DFT results

At the WC level, YHfPtPd intermetallic [F-43m] shows a calculated E_gap of 0.00 eV.

At the mBEEF level, TaTiMn4 intermetallic [F-43m] (remark: doubtful) shows a calculated E_gap of 0.00 eV.

According to HSE12, Ge1 O2 Sn1 [P4mm] (-4.5% (001) biaxial strain, out-of-plane dimension fixed) has a calculated E_gap of 0.71 eV.

At the DFT-HSE06 level, BaCuSn3 [I4mm] (+1% biaxial strain in the (100) plane) shows a calculated E_gap of 0.00 eV.

At the r²SCAN+SOC level, lutetium copper silicide (LuCuSi) [P6_3mc] (biaxial ε_∥ = +1%, (0001) plane) shows a calculated E_gap of 0.00 eV.

At the evGW0@r²SCAN level, KH4WNS4 [I-4] shows a calculated E_gap of 4.23 eV.

At the HISS level, As2 Ba1 In1 S4 [I222] (fixed BaAu2InS4 cell) shows a calculated E_gap of 0.00 eV.

According to DFT-PBEsol, scandium nitride (Sc2N) [P6_3mc] (biaxial ε_∥ = +1.2%, (11-20) plane) has a calculated E_gap of 0.00 eV.

In the lab, unstrained Y2O3 (Ia-3) shows a band gap of 5.6 eV (approximate value). According to DFT-r2SCAN, A-type Y2O3 [P-3m1] (+2.4% (0001) biaxial strain, out-of-plane dimension fixed) has a calculated E_gap of 4.50 eV.

According to SCAN, Hf2BSe MAX phase (fixed Hf2CSe cell) has a calculated E_gap of 0.00 eV.

At the OFR2 level, NbFe2In [Fm-3m] (+1% biaxial strain in the (110) plane) shows a calculated E_gap of 0.00 eV.

According to HSEsol, scandium zinc silicide (Sc2ZnSi2) [P4/mbm] has a calculated E_gap of 0.00 eV.